Calculations on the zirconium iridium telluride Zr6IrTe2 (P31m) with OFR2 yield a density of states within about 0.4 eV of the Fermi level of 0.692 states/eV per atom.

With r²SCAN, we obtain for the neutral Ge_Si defect in CaGeIr2Si (P4/nmm) (cell size N_atoms = 30) a density of states within about 0.4 eV of the Fermi level of 0.412 states/eV per atom.

Calculations on GeSiTa4 (P4/mcc) with PBEsol yield a density of states within about 0.4 eV of the Fermi level of 0.594 states/eV per atom, a shear modulus (Hill average) of 107.1 GPa, a Young's modulus (Hill average) of 276.6 GPa, an elastic constant C11 of 335.5 GPa, an elastic constant C12 of 169.4 GPa and an elastic constant C13 of 164.9 GPa.

Calculations on the neutral Rb_i defect in hexagonal close-packed elemental rubidium (cell size N_atoms = 36) with r²SCAN yield a density of states within about 0.4 eV of the Fermi level of 0.845 states/eV per atom.

Calculations on Ag2AsBiCu4Se8 (Amm2) with OFR2 yield a density of states within about 0.4 eV of the Fermi level of 0.483 states/eV per atom.

With r2SCAN+D3(BJ)-ATM, we obtain for In substituting for Si (site 1 of 2) in TiMo2Si2C5 (P3m1) (1 in 8) a density of states within about 0.4 eV of the Fermi level of 0.446 states/eV per atom.

Calculations on the neutral S_Se defect in S3Sc4Se (Cmmm) (cell size N_atoms = 32) with r²SCAN yield a density of states within about 0.4 eV of the Fermi level of 0.494 states/eV per atom.

Calculations on Pd4In3Al (R3) with HSE06 yield a density of states within about 0.4 eV of the Fermi level of 0.244 states/eV per atom.

Calculations on the hafnium zinc nitride Hf4ZnN3 (P63/mmc) with r²SCAN yield a density of states within about 0.4 eV of the Fermi level of 0.318 states/eV per atom.

With PBEsol, we obtain for the In_Au defect (site 4 of 5) in MgAu14Al intermetallic (P4/mmm) (1-in-28 replacement) (remark: doubtful: the k-mesh, or the interpolation on it, may be too coarse) a density of states within about 0.4 eV of the Fermi level of 0.310 states/eV per atom.

Calculations on a Rb-on-K substitution in TaHfK2O6 (Fm-3m) (substituted fraction x = 1/8) with r²SCAN yield a density of states within about 0.4 eV of the Fermi level of 0.493 states/eV per atom.

Calculations on Ba4Ga6PbPt4Sn (P1) with r²SCAN yield a density of states within about 0.4 eV of the Fermi level of 0.484 states/eV per atom and an energy of mixing from Ba2Pt2Ga3Sn and Ba2Pt2Ga3Pb in the Cm structure of 0.394 meV/atom.

Calculations on Ca2Zn3Ge (Pmc21) with r2SCAN+SOC yield a density of states within about 0.4 eV of the Fermi level of 0.335 states/eV per atom.

Calculations on the calcium gallium germanide Ca3Ga2Ge2 (Immm) with HSEsol yield a density of states within about 0.4 eV of the Fermi level of 0.219 states/eV per atom.

Calculations on the strontium calcium copper oxide SrCaCu4O6 (Pmm2) with vdW-DF2 yield a density of states within about 0.4 eV of the Fermi level of 0.298 states/eV per atom.

With HSE06, we obtain for the Cu_In defect in TiAl3-type InPd3 (1-in-8 replacement) a density of states within about 0.4 eV of the Fermi level of 0.350 states/eV per atom.